Computed values

With r2SCAN, harmonic, we obtain for LiLuO2 (Pnma) (element: Li) a lowest optical phonon frequency ω_opt(Γ) in r2SCAN (< 0 if imaginary) of 58 1/cm, a r2SCAN maximum zone-center phonon frequency without the nonanalytic correction of 692 1/cm, a DFT (r2SCAN) frequency of the lowest-lying period-doubling lattice mode (imaginary taken as negative) of 38 1/cm, a r²SCAN minimum phonon frequency (negative if imaginary, otherwise set to 0) of 0 1/cm, a r²SCAN maximum phonon frequency ω_max of 715 1/cm and a mean vibrational frequency from the r²SCAN functional of 345 1/cm.